Calculated properties

r2SCAN run on amorphous InGaZnO4 (cooled at 270 K/ps), In atom (bonded to 6 O; 3.22 Å from the defect) at interstitial H (charge -1; as H on metal; nearest metals Ga at 1.7 Å, Zn at 1.8 Å, Zn at 2.6 Å, In at 3.0 Å and Ga at 3.1 Å) (remark: such values missed their lab check, which had only other elements; a learned potential made the glass; usually not the lowest form at this charge) finished: ¹¹⁵In nuclear quadrupole coupling constant (C_Q) = -181 MHz, electric field gradient asymmetry parameter = 0.68
a mean-field microkinetic model on r2SCAN+rVV10//rev-vdW-DF2 (worse than guessing on published processes) run on thermal ALD of Ru on Ru(10-11) from Ru(tmm)(CO)3, then N2H4, doses: 10 Pa for 2 s then 100 Pa for 10 s, with 5 s purges, tmm: trimethylenemethane (remark: this model missed its lab check; the model has no sink for the precursor's carbon, so any that stays limits growth; no growth of Ru, with solid C favoured; that may be false, as this functional puts deposition too far uphill; not yet steady) finished: net Ru GPC at 100 °C = 0.00 atoms/nm²
HISS run on hydrogen interstitial defect in a-In-Ga-O, In/Ga = 1/1, 180-atom supercell, sample 7 (remark: a learned potential made the glass; the activation energy is too high, to judge by measurements) finished: long-range diffusion barrier relative to the most stable site, q = +1 = 1.90 eV
r2SCAN+rVV10 run on SiMe3(NEt2) adsorbed on amorphous SiO2 with 4.1 OH per nm², associative (non-dissociative) adsorption at 0.69 nm⁻² (remark: this method missed its lab check; one small patch, and a learned potential made the glass; the surface is metastable, as it has a lower form; at best metastable, as a reacted form is lower in r2SCAN+rVV10) finished: E_ads (negative for stable adsorption) = -1.06 eV
r2SCAN+rVV10 run on isolated Mg atom on a suspended pristine 1T-SnS₂ monolayer (remark: this method missed its lab check) finished: E_bind at the most favourable binding site, free-atom reference, positive when bound = 2.35 eV, most favorable site energy measured from bulk magnesium = -0.53 eV
r2SCAN run on NiSi₂ (Fm3̄m, no. 225), freestanding [100]-oriented nanowire, 1.66 nm in diameter,, wire stoichiometry Ni₃₀Si₆₀, 90 atoms in the 1D unit cell, temperature 300 K, axial current flow (remark: not checked against measurements; the k-mesh may miscount a channel) finished: G_ball (ΔEF = -0.2 eV) = 9.13 G₀, G_ball (ΔEF = -0.1 eV) = 10.7 G₀, G_ball (ΔEF = +0.1 eV) = 10.2 G₀, G_ball (ΔEF = +0.2 eV) = 10.2 G₀
a mean-field microkinetic model on optB88-vdW//rev-vdW-DF2 (worse than guessing on published processes) run on thermal ALD of IrAl on Al/Ir-terminated IrAl(110) from Ir(C2H4)2Cp, then Al(N(CH3)2)3, then H2, doses: 10 Pa for 2 s then 100 Pa for 10 s then 100 Pa for 10 s, with 5 s purges (remark: this model missed its lab check; the model has no sink for the precursor's carbon, so any that stays limits growth; no growth of IrAl, with solid C favoured; that may be false, as this functional puts deposition too far uphill; not yet steady) finished: net Al GPC at 100 °C = 0.0091 atoms/nm², net Ir GPC at 100 °C = 0.0069 atoms/nm²
ωB97M-V//ωB97X-D3(BJ) run on the gas-phase dissociation Te(OMe)⁺ → Te⁺ + OCH3 (remark: not checked against measurements) finished: dissociation energy (T = 0 K) = 2.71 eV
r2SCAN with semicore states run on In₂O₃ in the amorphous phase, In atom (bonded to 5 O at 2.09 to 2.16 Å), sample 4, generated by quenching, no defect introduced (remark: such values missed their lab check, which had only other elements; a learned potential made the glass) finished: ¹¹⁵In nuclear quadrupole coupling constant (C_Q) = 243 MHz
ωB97M-V//ωB97X-D3(BJ) run on gaseous Ta(OMe)2, name: dimethoxotantalum (remark: not checked against measurements; a ground state's spin is unsure) finished: vertical IP = 6.95 eV, adiabatic ionization energy = 6.71 eV, vertical electron affinity = 0.17 eV, EA_ad = 0.29 eV, first VDE of the corresponding monoanion = 0.38 eV
r2SCAN run on CuTiGe (Pnma, no. 62), r2SCAN cell and atomic positions, with c > a > b finished: ballistic-limit conductance per cross-sectional area, current crossing the (111) plane = 0.363 ×10¹⁵ S/m²
r2SCAN on r2SCAN+rVV10 geometries run on an interstitial O at the 180° domain wall on (010) in polar orthorhombic (Pca21) Hf0.5Zr0.5O2, with the tetragonal pattern reversed and the polar layers in register, which is locally Pbca, cations ordered in planes that alternate along c, charge -2, defect at (0, 0, 0.5) of the non-polar parent's cell, one defect per 53 Å² of wall (remark: not checked against measurements; the defect partly reverses its neighbours; the defect changes its form as the wall passes; uncorrected for its images' field, which can attract the wall) finished: absolute domain-to-domain energy difference of the defect = 0.000 eV
rev-vdW-DF2 run on Si(111):H (1 H per topmost Si), ordered monolayer of the alkyne C20H38 (Si-H* + R-C≡CH → Si-CH=CHR*, R = octadecyl), 3.13 molecules/nm², 2 per cell (remark: this kind of calculation missed its lab check; such tilts were far too large) finished: average tail tilt angle from the surface normal = 57.5 °
HSE06 run on baddeleyite-type HfO₂, B_O center, 4e Wyckoff site, 3 Hf + 1 O neighbours, mean distance 2.19 Å, chemical potentials set to the elemental phases (remark: an unsure finite-size correction; not checked against measurements) finished: formation energy with the Fermi level at midgap = 5.45 eV, ground-state defect charge for EF − EV = Eg/2 = 5 e, formation energy E_f of the defect with charge +5 for a Fermi level at the top of the valence band = -8.76 eV
HSE06 run on theta-Al2O3 (C2/m), Mg on Al's site, in its lowest form at each charge (remark: not checked against measurements) finished: relaxation volume in charge state 0 = 6.1 Å^3
r2SCAN ΔSCF on r2SCAN+rVV10 geometries run on bare NiAl(110), Si atom (bonded to 2 H, and to 2 Ni of the surface) of intact adsorbed SiH2I2, coverage 1.08 per nm² (remark: its lab check passed, but had no case like this; partly dissociated, with a bond stretched by over 18%) finished: Si 2p3/2 XPS peak position on a Fermi-referenced binding-energy scale calibrated with one measured line = 100.17 eV
B2GP-PLYP-D3(BJ)//ωB97X-D3(BJ) run on the gas-phase dissociative electron attachment e⁻ + nacnac → CH3NCCHC(CH3)NCH3 + CH3⁻, parent molecule: the neutral radical of the N,N'-dimethyl-2,4-pentanediiminato ligand (remark: not checked against measurements; spin-contaminated) finished: thermodynamic threshold energy at 0 K = 1.50 eV
r2SCAN + Landauer transport run on bcc Mo(110) metal-to-metal contact with an interfacial layer of melt-quenched MoO₂, ca. 14 Å thick, energetically most favorable of 3 small supercell samples, bottom-to-top layer order, in-plane alignment with close-packed rows parallel (remark: this method missed its lab check on sharp joins of pure metals; a learned potential made the glass) finished: AR = 57.0 fΩ m², R̄ = 98.5 %, G/A (Landauer) = 0.01727 ×10¹⁵ S/m²
r2SCAN ΔSCF on r2SCAN+rVV10 geometries run on bare (111)-oriented rhodium surface, C atom (bonded to O and Co, and to Rh of the surface; one of 2 alike) of intact adsorbed dicobalt hexacarbonyl tert-butylacetylene, surface coverage 1.01 nm⁻² (remark: not checked against measurements; at best metastable, as a reacted form is lower) finished: core-level C 1s binding-energy shift (relative to C bonded to O and Co in gaseous CCTBA, after adding the adsorbate-free surface's work function) = -2.49 eV, initial-state part of the C 1s shift (relative to C bonded to O and Co in gaseous CCTBA, after adding the adsorbate-free surface's work function) = 0.48 eV, final-state (screening) part of the C 1s shift (relative to C bonded to O and Co in gaseous CCTBA, after adding the adsorbate-free surface's work function) = -2.97 eV
r2SCAN run on P at the Σ13 (510)[001] STGB in bcc Mo, 1 solute atom per 0.76 nm² (remark: not checked against measurements) finished: surface segregation energy from a substitutional site in bulk Mo, solute at its most stable site on either fracture surface (negative if bound) = -3.45 eV
LDA run on polar orthorhombic (Pca21) HfO2 with Ce on 6.25% of the cation sites, (001) film at -2% biaxial strain, one quasi-random Hf30Ce2O64 cell, uniform polarization reversal through the tetragonal structure (remark: not checked against measurements) finished: polarisation switching barrier = 62.0 meV per formula unit, E_reversed − E_initial (dopants fixed in place) = 3.2 meV per formula unit, half the switched polarization along c = 58.8 μC/cm²
r2SCAN+rVV10 run on amorphous hydrogenated silicon carbonitride (a-SiCN:H) containing 21 at.% hydrogen (Si₄₆N₃₂C₂₆H₂₈ model), one CO molecule, static geometry at the minimum-energy site of one simulation cell, centre 2.16 Å from the closest atom of the guest-free glass, closest contact O···H = 2.48 Å (remark: the glass is a bond-switching model; bonds of the glass change; for the intact gas, which may also react with the glass; counted from a lower form of the glass) finished: total Bader charge of the molecule = -0.05 e, molecular bond length = 1.140 Å, max. glass-atom displacement = 3.19 Å, energy cost of deforming the glass = 0.01 eV
HISS run on C (Fd-3m), Os on C's site, net spin 0 μB at charge 0 and 1 μB at charge -1 (remark: from an extrapolated curve; such barriers missed their lab check, and real ones can be far lower) finished: ΔEb for electron capture, q = 0 (classical, from potential energy curves along the configuration coordinate) = 0.05 eV
rev-vdW-DF2 run on WOCl₂/W(110) (remark: this method missed its lab check on binding energies; some starts fell apart, so it may be short-lived) finished: adsorption free energy in the harmonic approximation at 200 °C and 10 Pa = -3.73 eV, adsorption free energy in the harmonic approximation at 300 °C and 10 Pa = -3.43 eV, adsorption free energy in the harmonic approximation at 400 °C and 10 Pa = -3.14 eV